Simulation summary

(010) bismuth selenoiodide surface [Pnma, #62], film 4.2 angstroms in thickness by HSE06 => VBM depth below vacuum 6.58 eV; vs lab value: BiSeI (Pnma): ionisation energy = 6.3 eV (approximate, BiOI contamination on sample surface)
(100) PtBaSi3 surface [I4mm, #107], film 6.6 angstroms in thickness by PBEsol (remark: doubtful) => electronic DOS in a window of about ±0.2 eV centered on the Fermi energy 0.505 states/eV per atom
La2Sb [I4/mmm], Bi substituting for Sb, 1 in 10 by PBEsol => substitution energy 0.46 eV
(100) TlRbO surface [P4/nmm, #129], film 10.2 angstroms in thickness by PBEsol => VBM depth below vacuum 3.45 eV
PbGe7 [P3m1, #156], indium at the germanium position (InGe) (site 1 of 7), 1/28 substitution by PBE => electronic DOS in a window of about ±0.4 eV centered on the Fermi energy 0.144 states/eV per atom
Hf2ZrTiO8 [Cmm2], neutral O vacancy (site 2 of 4), 24-atom cell, from the pure elements by MACE-MPA-0 (machine-learned potential) => defect formation energy 5.23 eV
TiZr2HfSi4 [Pm, #6], neutral silicon vacancy (VSi) (site 1 of 4), periodic cell with 32 atoms by PBE => electronic DOS in a window of about ±0.4 eV centered on the Fermi energy 0.481 states/eV per atom
HfZrGe2O8 [I-4] by HSE06@PBE => calculated electronic band gap 5.89 eV
SbNbS4 [P-6m2], Ge substituting for Sb, 11.1% Ge by optB86b-vdW => electronic DOS in a window of about ±0.4 eV centered on the Fermi energy 0.589 states/eV per atom
rhombohedral molybdenum disulphide, 2D sheet, 3L by LDA => calculated electronic band gap 0.91 eV
CuNiSn8 [C222] by r2SCAN => electronic DOS in a window of about ±0.4 eV centered on the Fermi energy 0.395 states/eV per atom
(100) silver thiophosphate surface [Pmn21, #31], film 11.3 angstroms in thickness by PBE+D3(BJ) (remark: doubtful: it includes the strain energy of another functional's geometry) => E_surf 0.48 J m-2
Al6Co [C2/m, #12] by MEAM (force field) => lowest ω_opt(Γ) (< 0 if imaginary) 125.2 cm-1
(11-20) AlAg surface [R-3m, #166], film 7.3 angstroms in thickness by WC => electronic DOS in a window of about ±0.2 eV centered on the Fermi energy 0.333 states/eV per atom
AlInPAs [Pm, #6], neutral aluminum vacancy (VAl) (site 2 of 3), 24-atom cell, chemical potentials of the pure elements by PBE => defect formation energy 3.92 eV
Na2Au [I4/mcm], (101) surface, 8.7 Å film by r2SCAN+SOC (remark: doubtful: it includes the strain energy of another functional's geometry) => E_surf 0.40 J m-2
NbFeSe4 [Cm, #8], 2D sheet, 5L by r2SCAN+rVV10 (remark: doubtful) => work function Φ 5.04 eV
(110) zincblende aluminum nitride surface, film 6.2 angstroms in thickness by PBE => VBM depth below vacuum 5.77 eV; vs lab value: AlN (P63mc): ionisation energy = 9.5 eV (air-exposed epitaxial film, unchanged after sputter and anneal, synchrotron ARUPS)
WPBr, 2D sheet by HSE06 (remark: doubtful) => VBM depth below vacuum 3.50 eV
HfPtSSe3 [Pm], sheet, 1 layer by revPBE => calculated smallest valence-to-conduction band gap at the same k-point 0.825 eV
(110) ScB2N3 surface [C2/m, #12], film 7.6 angstroms in thickness by r2SCAN (remark: doubtful: it includes the strain energy of another functional's geometry) => E_surf 1.33 J m-2
(010) NiPtGeSi surface [Pmn21, #31], film 10.8 angstroms in thickness by r2SCAN => work function Φ 4.82 eV
(001) Au2Mn surface [I4/mmm, #139], film 8.6 angstroms in thickness by PBEsol => avg. NN distance r_NN 2.735 Å, film thickness t from the outermost nuclear positions 7.135 Å, minimum atomic pair distance r_min 2.714 Å
ordered ZrS1.5Se0.5 [P3m1, #156], neutral antisite selenium on the sulfur sublattice (SeS) (site 2 of 3), periodic cell with 24 atoms by r2SCAN => electronic DOS in a window of about ±0.4 eV centered on the Fermi energy 0.126 states/eV per atom